Simulation summary

We ran r2SCAN on a Co-for-Ru substitution in RuTlF6 (R-3) (1 in 4) and found that its cell length a is 5.448 angstrom, its c-axis length is 15.25 angstrom, its ⟨d⟩ from the doped site to its 6 NNs is 1.766 angstrom and its atomic volume change ΔΩ/Ω0 is -4.168 %. We ran PBEsol on RuCoCu2Al4 (P4mm) and found that its total magnetic moment per cell is 0.925 Bohr magnetons and its maximum local spin moment is 0.310 Bohr magnetons. We ran LDA on Ba4Mg4Bi2SbAsH4 (Pm) and found that its electron band mass is 0.32 m_0. We ran HSE06 on the (110) facet of SrCa2Ga (P4/mmm) (10.6 Å film) and found that its electronic DOS in a window of about ±0.2 eV centered on the Fermi energy is 0.582 states/eV per atom. We ran HSE06 on the (001) facet of VNbO4 (C2/m) (6.2 Å film) and found that its magnetic moment per atom is 0.33 Bohr magnetons per atom. We ran LDA on CdSn2O2Br2 (C2/m) and found that its compression modulus is 32 GPa. We ran LDA on a neutral Ge-on-Si antisite defect (site 1 of 3) in GeSi5 (P2/c) (48-atom cell, Ge-rich) (remark: doubtful: it includes the strain energy of another functional's geometry) and found that its E_form is 0.00 eV. We ran HSE06 on Br substituting for As in zinc-blende AlAs (F-43m) (1 in 27) and found that its computed largest eigenvalue gap in the neighborhood of the Fermi level is 2.020 eV. In the lab, undoped AlAs (F-43m) shows a band gap of 2.16 eV (298 K). We ran r2SCAN on TiTa2Si4Ge2 (P1) and found that its ΔEf is -0.40 eV atom⁻¹. We ran rVV10 on an atomically thin sheet of Ga4TeSeS2 (Pm) (3 layers) and found that its computed direct band gap is 0.847 eV. We ran r2SCAN+D3(BJ)-ATM on a Te-for-S substitution in BeCd3S4 (P-43m) (1 in 16) (remark: doubtful: it includes the strain energy of another functional's geometry) and found that its substitution energy is 1.16 eV. We ran PET-OMat-S (machine-learned potential) on the (11-20) facet of CsMoTeO6 (P312) (5.4 Å film) and found that its surface formation energy is 0.24 J/m^2.